Simulation summary

formula & symmetry & method & result \\
\hline
La5 Sn1 Te4 & I4/m, no. 87 & MACE-MPA-0 (machine-learned potential) & elastic modulus C$_{44}$ 11.67 GPa; polycrystalline Poisson's ratio ν (Hill average) 0.298; longitudinal wave speed c$_L$ in a polycrystal 3.605 km/s; aggregate shear-wave velocity V$_S$ 1.933 km/s; θ$_D$ from elastic constants 197.5 K \\
Co3 Fe6 Ni1 Pt2 & P4mm, no. 99 & SevenNet-0 (machine-learned potential) & elastic modulus C$_{44}$ 80.34 GPa; polycrystalline Poisson's ratio ν (Hill average) 0.304 \\
Al2 Au2 Ba1 Mg1 & P$\bar{3}$m1, no. 164 & PET-MAD-S 1.6 (machine-learned potential) & elastic modulus C$_{44}$ 20.40 GPa; polycrystalline Poisson's ratio ν (Hill average) 0.297; longitudinal wave speed c$_L$ in a polycrystal 3.812 km/s; aggregate shear-wave velocity V$_S$ 2.047 km/s; θ$_D$ from elastic constants 239.2 K \\
La1 Mg1 Ni2 P2 & P$\bar{3}$m1, no. 164 & PET-OMat-S (machine-learned potential) & elastic modulus C$_{44}$ 63.90 GPa; polycrystalline Poisson's ratio ν (Hill average) 0.277; longitudinal wave speed c$_L$ in a polycrystal 5.608 km/s; aggregate shear-wave velocity V$_S$ 3.114 km/s; θ$_D$ from elastic constants 409.2 K \\
Ca2Zn7In & P-4m2 & PET-MAD-S 1.6 (machine-learned potential) & elastic modulus C$_{44}$ 27.32 GPa; polycrystalline Poisson's ratio ν (Hill average) 0.322 \\
Fe1 Rh3 Sc4 & I4/mmm, no. 139 & PET-OMat-S (machine-learned potential) & elastic modulus C$_{44}$ 50.31 GPa; polycrystalline Poisson's ratio ν (Hill average) 0.298; longitudinal wave speed c$_L$ in a polycrystal 5.495 km/s; aggregate shear-wave velocity V$_S$ 2.946 km/s; θ$_D$ from elastic constants 385.2 K \\
Ta3Cu2 & I4/mmm & PET-OMAD-S (machine-learned potential) & elastic modulus C$_{44}$ 67.29 GPa; polycrystalline Poisson's ratio ν (Hill average) 0.371 \\